crystal, space group, system, method, remark, result
Au5Cu4, "I4/mmm, No. 139", -, DFT (r2SCAN), -, DOS within ~0.2 eV of EF 0.265 states/eV per atom
Cs2OsCl5Br, "I4mm, No. 107", -, DFT (r2SCAN), doubtful: the cell's symmetry or starting geometry may have kept it from a lower structure, DOS within ~0.2 eV of EF 0.538 states/eV per atom; spin polarization P close to the Fermi level -100 %
HfPt2, -, "(101) film, about 13 Å thick ({301} on the underlying tetragonal axes), with Cu for the outermost Pt", DFT (r2SCAN), -, DOS within ~0.2 eV of EF 0.438 states/eV per atom
WC-type ZrSe, P-6m2, "(11-20) surface, 10.6 Å film", DFT (LDA), -, DOS within ~0.2 eV of EF 0.763 states/eV per atom
DyTiGe, -, "(001) slab, ~8 Å thick, outermost Dy replaced by Lu", DFT-PBEsol, -, DOS within ~0.2 eV of EF 0.765 states/eV per atom
CoSe2 (001), "C2/m, No. 12", 8.0-Å-thick slab, hybrid DFT (HSE06), -, DOS within ~0.2 eV of EF 0.277 states/eV per atom
YHfN2 (11-20), "R-3m, No. 166", 6.5-Å-thick slab, DFT-PBEsol, -, DOS within ~0.2 eV of EF 0.499 states/eV per atom
Ag2Al, C2/c, -, hybrid DFT (HSE06), -, DOS within ~0.2 eV of EF 0.268 states/eV per atom
UAuSn (11-20), "P63/mmc, No. 194", 10.0-Å-thick slab, BEEF-vdW, -, DOS within ~0.2 eV of EF 1.211 states/eV per atom; spin polarization P close to the Fermi level 63.27 %; highest spin moment of any atom 3.056 Bohr magnetons
SrRhCoAs2 (100), "I-4m2, No. 119", 5.9-Å-thick slab, hybrid DFT (HSE06), -, DOS within ~0.2 eV of EF 0.449 states/eV per atom
TiAl (001), "I41/amd, No. 141", 13.1-Å-thick slab, DFT (LDA), -, DOS within ~0.2 eV of EF 0.863 states/eV per atom
Ti2Ag3, P4/nmm, "(100) surface, 8.3 Å film", DFT (r2SCAN), -, DOS within ~0.2 eV of EF 0.696 states/eV per atom; spin polarization P close to the Fermi level 10.84 %; highest spin moment of any atom 1.622 Bohr magnetons
Ti2CoIn (110), "C2/m, No. 12", 9.0-Å-thick slab, BEEF-vdW, -, DOS within ~0.2 eV of EF 0.944 states/eV per atom
Co2Sb3, R-3c, "(10-11) surface, 10.5 Å film", DFT (LDA), -, DOS within ~0.2 eV of EF 0.903 states/eV per atom
Ta8Ni (110), "I4/mmm, No. 139", 20.2-Å-thick slab, DFT-PBEsol, -, DOS within ~0.2 eV of EF 0.993 states/eV per atom
V8Ir (110), "I4/mmm, No. 139", 6.3-Å-thick slab, DFT-PBEsol, -, DOS within ~0.2 eV of EF 1.315 states/eV per atom